the reaction SiBr3CH3* → SiBr2CH3* + Br* on Si-terminated hexagonal MoSi2(10-11) | RPBE//rev-vdW-DF2 (remark: the surface itself rearranges) | transition-state energy referenced to the vapor-phase reactant: 1.33 eV
reaction HCOOH* → HCO* + OH* on Ru(0001) precovered with 1.3 cod per nm², 1.59 nm² cell, cod: 1,5-cyclooctadiene | optB88-vdW//rev-vdW-DF2 (remark: the same calculation in rev-vdW-DF2 missed its lab check on clean surfaces' barriers; any barrier to entering the layer is left out) | transition-state energy referenced to the vapor-phase reactant: -0.56 eV
CH3OH* dissociation to CH3O* + H* on CO/Ir(211) with 9.1 CO species/nm², in-plane cell area 1.09 nm² | optB88-vdW//rev-vdW-DF2 (remark: the same calculation in rev-vdW-DF2 missed its lab check on clean surfaces' barriers; any barrier to entering the layer is left out) | transition-state energy referenced to the vapor-phase reactant: 0.16 eV
the reaction SiH3CH3* → CH3* + SiH3* on Si-terminated C54-TiSi2(111) precovered with 8.8 Br per nm², 1.36 nm² cell | r2SCAN+rVV10//rev-vdW-DF2 (remark: the same calculation in rev-vdW-DF2 missed its lab check on clean surfaces' barriers; the layer has a lower arrangement that the search missed; the surface itself rearranges; the search may have missed a lower arrangement of the layer; may include a further rebuilding of the surface; the layer is metastable; only an estimate, as no saddle converged) | transition-state energy referenced to the vapor-phase reactant: 2.11 eV
splitting of surface-bound HCHO into surface-bound HCO and one H adatom on Mo(110) with C6H5C2H5 preadsorbed at an areal density of 1.7 nm⁻², 1.75 nm² cell, PhEt: ethylbenzene | r2SCAN+rVV10//rev-vdW-DF2 (remark: the same calculation in rev-vdW-DF2 missed its lab check on clean surfaces' barriers; the search may have missed a lower arrangement of the layer; any barrier to entering the layer is left out) | transition-state energy referenced to the vapor-phase reactant: -2.24 eV
the reaction Rh(EtCp)(chd)* → Rh(chd)* + (EtCp)* on Rh(211) precovered with 7.9 O per nm², 1.78 nm² cell, chd: 1,3-cyclohexadiene | r2SCAN+rVV10//rev-vdW-DF2 (remark: the same calculation in rev-vdW-DF2 missed its lab check on clean surfaces' barriers; a lower path may have been missed; the slab's lower magnetic state isn't used) | transition-state energy referenced to the vapor-phase reactant: -1.47 eV